Computed values

We ran DFT-PBEsol on Rh2AlGaGe (Cm) and found that its cell volume per atom is 15.4 Å³/atom. We ran PET-MAD-S 1.6 (machine-learned potential) on Cs2NbBr2I4 (C2/m) and found that its cell volume per atom is 40.8 Å³/atom. When Ru12AlGa2 (I4/m) is calculated with DFT-PBEsol, the cell volume per atom is 13.5 Å³/atom. We ran SevenNet-0 (machine-learned potential) on LiCu2TaS4 (P-42m) and found that its cell volume per atom is 23.4 Å³/atom.